- VSe2 in Pbca: HSE06 (remark: doubtful: it relaxed to a cell whose proportions differ from the given one's by over 8%) net spin moment 0.53 Bohr magnetons per atom